Within scalar-relativistic CCSD(T), a two-atom system of uncharged Zn and Se in free space (lowest state identified, atoms colliding head-on, vs. initial relative kinetic energy) (remark: not checked against measurements) is found to have a minimum interatomic separation R_min in a collision at 1 eV of 1.778 angstrom, a minimum interatomic separation R_min in a collision at 3 eV of 1.670 angstrom, a minimum interatomic separation R_min in a collision at 10 eV of 1.482 angstrom, a minimum interatomic separation R_min in a collision at 30 eV of 1.260 angstrom, a minimum interatomic separation R_min in a collision at 100 eV of 1.006 angstrom and a minimum interatomic separation R_min in a collision at 300 eV of 0.799 angstrom. Within r2SCAN ΔSCF on r2SCAN+rVV10 geometries, a surface Al atom (bonded to 5 O; 1.5 Å below the adsorbate-free surface's top heavy atom) beside intact adsorbed SiHCl3 on bare α-Al2O3(0001) (coverage 0.73 per nm²) (remark: its lab check passed, but had no case like this; at best metastable, as a reacted form is lower; a bond of the surface opens) is found to have a ΔEB(Al 2p3/2) relative to the substrate line of 0.22 eV, an initial-state term of ΔEB(Al 2p3/2) relative to the substrate line of 0.09 eV and a core-hole screening contribution to the Al 2p3/2 BE shift relative to the substrate signal of 0.13 eV. Within PBEsol on r2SCAN geometries, Sn_Co in cobalt disilicide (Fm-3m) (rich conditions defined by equilibrium with the elemental solids or by vacancy formation energies falling to zero, other intermetallic or compound phases disregarded) (remark: not checked against measurements) is found to have an E_sol(Sn), Co-rich, μ_Sn = E_bulk(Sn) of 4.06 eV and an E_sol(Sn), Si-rich, μ_Sn = E_bulk(Sn) of 2.32 eV. Within ωB97M-V without VV10//ωB97X-D3(BJ), gaseous MoCl(PMe3)2 (name: chlorobis(trimethylphosphine)molybdenum) is found to have a total dipole moment of 7.36 D. the gas-phase ion-pair formation e⁻ + ScCl2Br → ScCl2⁺ + Br⁻ + e⁻ was studied in CCSD(T)//ωB97X-D3(BJ) (remark: not checked against measurements), where its thermodynamic threshold (T = 0 K) equals 8.43 eV. Ir(CH2CHCH2)(CH2CHCH)(a) → Ir(CH2CHCH2)(a) + CH2CHCH(a) on the iridium (211) surface was studied in r2SCAN+rVV10//rev-vdW-DF2 (remark: the same calculation in rev-vdW-DF2 missed its lab check), where its ETS − EIS, with the adsorbed reactant as initial state equals 0.56 eV. the gas-phase insertion InCl3 + SiH2 → In(SiH2Cl)Cl2 was studied in collision theory for hard spheres 5 Å across (remark: not checked against measurements; no saddle was found, and the real rate may be far lower; may be far slower at low pressure), where its log10 k∞ at 100 °C (upper limit, k∞ in cm³ molecule⁻¹ s⁻¹) equals -9.4, its log10 k∞ at 200 °C (upper limit, k∞ in cm³ molecule⁻¹ s⁻¹) equals -9.3, its log10 k∞ at 300 °C (upper limit, k∞ in cm³ molecule⁻¹ s⁻¹) equals -9.3 and its log10 k∞ at 400 °C (upper limit, k∞ in cm³ molecule⁻¹ s⁻¹) equals -9.2. Ag_Sc in ScAl7N8 (Cm) (chemically ordered alloy) was studied in DD-RSH-CAM, where its E_ZPL (electron capture, initial charge -1) equals 2.93 eV, its lattice relaxation energy for electron capture by the -1 charge state equals 0.58 eV, its average phonon energy ⟨ħω⟩ for electron trapping at a defect of charge -1 equals 82 meV, its lower limit on the Huang–Rhys factor for electron capture by a center of charge -1 equals 7.1, its classical electron capture barrier for charge state -1 equals 2.37 eV and its emission maximum assuming radiative electron capture by a center of charge -1 equals 2.35 eV. Within LAK + Boltzmann transport with a constant mean free path, Zr9Ni11 (I4/m) (structure optimized with r2SCAN) (remark: the same calculation in r2SCAN missed its lab check) is found to have an ordinary low-field Hall coefficient RH for B ∥ a at 295 K (negative for electrons) of 4.47 ×10⁻¹⁰ m³/C, a low-field ordinary Hall coeff. (295 K, B ∥ c, n-type negative) of 8.43 ×10⁻¹⁰ m³/C and an orientation-averaged normal Hall coefficient at 295 K (low field, negative for n-type conduction) of 5.79 ×10⁻¹⁰ m³/C. Within transition-state theory on rev-vdW-DF2//r2SCAN+rVV10, MoO2Cl2 adsorbed on a full inhibitor layer of trimethoxy(propyl)silane (bound by Si(nPr)(OMe)3 + H* → SiC5H13O2* + CH4O; 2.0 per nm²) on amorphous TiO2 with 4.1 OH per nm² (1.46 nm² cell) (remark: not checked against measurements; one patch of a glass that a learned potential made; with estimated vibrations) is found to have an Ea(molecular desorption, 400 °C) in the Arrhenius rate law of 1.14 eV, a log10 of the first-order rate constant for molecular desorption in s⁻¹ at 250 °C of 6.9, a log10 of the first-order rate constant for molecular desorption in s⁻¹ at 400 °C of 9.4 and a log10 of the first-order rate constant for molecular desorption in s⁻¹ at 550 °C of 10.9. Within transition-state theory on rev-vdW-DF2//r2SCAN+rVV10, pyridine adsorbed on amorphous SiO2 with 4.1 OH/nm² (at a gas pressure of 10 Pa, in a 1.45 nm² simulation cell) (remark: not checked against measurements; one patch of a glass that a learned potential made; the slab has a lower form) is found to have a log10 of the equilibrium site occupancy (fraction of sites) by the intact molecule at 250 °C, neglecting reactions of -2.1. Within LAK ΔSCF on r2SCAN geometries, an O atom (of a hydroxyl; neighbours Zn at 2.10 Å (which has 5 O), In at 2.23 Å (5 O), Ga at 2.30 Å (4 O); H at 0.970 Å; 0.97 Å from the defect) at interstitial H (charge -1; as a hydroxyl; nearest metals Zn at 2.5 Å, Ga at 2.5 Å, In at 2.7 Å, Ga at 2.8 Å and Ga at 2.8 Å) in amorphous multicomponent oxide with In, Ga and Zn cations in a mole ratio of 2:2:1 (remark: a learned potential made the glass; metals trap two of the electrons, and in HSE06 such forms are almost never as stable as charge +1; without the cell's charged background, about 0.2 eV higher per unit of positive charge) is found to have a ΔEB(O 1s) with respect to the pristine-film O average of 1.20 eV.